First-principles data

bare, unpassivated (001) surface of the C54 polymorph of TiSi2, surface Ti atom (bonded to 8 Si, and to F of the adsorbate; 0.1 Å above the adsorbate-free surface's top heavy atom) beside reacted CF2 (split into CF (on Si and Ti) and F (on Ti)), adsorbate coverage of 0.64 per nm² by r²SCAN ΔSCF on r²SCAN+rVV10 geometries (remark: its lab check passed, but had no case like this; the thin slab distorts; the surface is metastable, as it has a lower form; other products may be lower) -> binding energy offset of the titanium 2p3/2 photoemission peak from the substrate's own peak 1.22 eV, initial-state contribution to the Ti 2p3/2 core-level shift relative to the substrate peak 1.45 eV, final-state contribution to the Ti 2p3/2 core-level shift relative to the substrate peak -0.23 eV
clean (100)-oriented TiN surface, surface Ti atom (bonded to 5 N, and to F of the adsorbate; 0.2 Å above the adsorbate-free surface's top heavy atom; one of 3 alike) beside reacted SF4 (split into FS (on Ti) and 3 × F (on Ti)), adsorbate coverage of 0.86 per nm² by PBEsol ΔSCF on r²SCAN+rVV10 geometries (remark: its lab check passed, but had no case like this; other products may be lower) -> binding energy offset of the titanium 2p3/2 photoemission peak from the substrate's own peak 0.87 eV
anatase TiO2(001) hydroxylated to 4.7 terminal OH groups/nm², Ti atom (in Br2Ti; bonded to 2 Br, and to 2 O of the surface) of the adsorbed product of the step O-H* + O-TiBr3* → (O)2TiBr2* + HBr (earlier: TiBr4 binds at O-H and loses Br as HBr), adsorbate coverage of 0.78 per nm² by PBEsol ΔSCF on r²SCAN+rVV10 geometries (remark: not checked against measurements; the real surface's full reconstruction is left out; the product may have lower forms; less sure for a transition metal in a compound) -> ΔBE(Ti 2p3/2) vs. gas-phase TiBr4 (reference Ti bonded to 4 Br) -1.27 eV